IrCoF6 (R-3)
functional: r²SCAN+U
energy above hull (E_hull): 0.0 meV/atom
mass per unit volume: 6.09 g cm⁻³
formation energy with SOC: -1.969 eV/atom

Pb2TlCl6 (P42/mnm)
functional: r²SCAN+rVV10
Tl 6s projected DOS at the Fermi level (states/eV per Tl atom): 0.85
Tl 6p projected DOS at the Fermi level (states/eV per Tl atom): 0.005
Pb 6s projected DOS at the Fermi level (states/eV per Pb atom): 0.019
Pb 6p projected DOS at the Fermi level (states/eV per Pb atom): 0.049
Cl 3p projected DOS at the Fermi level (states/eV per Cl atom): 0.17

ZrScTe (P4/nmm)
functional: r2SCAN
smallest zirconium–zirconium separation d_min: 2.91 angstrom
closest Sc–Te contact distance: 2.92 angstrom

Ti4Mn3Au (P4/mmm)
functional: r2SCAN
maximum ρλ over the transport axes: 15.9 ×10⁻¹⁶ Ω m²
transport spin polarization Pt: 21 %